Simulation summary

DFT (r2SCAN) gives Cl diffusion along the coincidence interface of Rh(111) with Al-terminated α-Al2O3(0001) (matched at 3:1 surface cells, rotated by 30°, Al2O3 strained by -2.2% and -2.2%) (remark: this method missed its lab check; an idealized interface; the cell's two interfaces act on each other across the thin layer) an energy difference between substitutional Cl and the most stable state of Cl there of 0.80 eV and a relative energy of the substitutional Cl–vacancy pair on Rh sites, referenced to the most stable Cl state there of 0.00 eV. RPBE predicts that Cl diffusion along the coincidence interface of Cu(111) with Ta-terminated rock-salt TaN(111) (13:9 surface unit cells, twist angle 13.9°, in-plane strain in TaN of -2.3% and -2.3%) (remark: the same calculation in r2SCAN missed its lab check; an idealized interface) has an energy difference between substitutional Cl and the most stable state of Cl there of 0.24 eV and a relative energy of the substitutional Cl–vacancy pair on Cu sites, referenced to the most stable Cl state there of 0.00 eV. DFT (r2SCAN) gives Cl diffusion along the Σ13 (510)[001] symmetric tilt grain boundary in fcc Cu (remark: this method missed its lab check) an energy difference between substitutional Cl and the most stable state of Cl there of 0.32 eV, a relative energy of the substitutional Cl–vacancy pair on Cu sites, referenced to the most stable Cl state there of 0.00 eV and an excess energy of interstitial or interstitialcy Cl over the most favorable Cl state there of 0.49 eV. RPBE predicts that interphase-boundary diffusion of Cl along coincidence-matched Rh(111)/N-terminated WC-prototype TaN(0001) (16:13 surface unit cells, twist angle 13.9°, in-plane strain in TaN of 1.5% and 1.5%) (remark: the same calculation in r2SCAN missed its lab check; an idealized interface) has an energy difference between substitutional Cl and the most stable state of Cl there of 0.23 eV and a relative energy of the substitutional Cl–vacancy pair on Rh sites, referenced to the most stable Cl state there of 0.00 eV.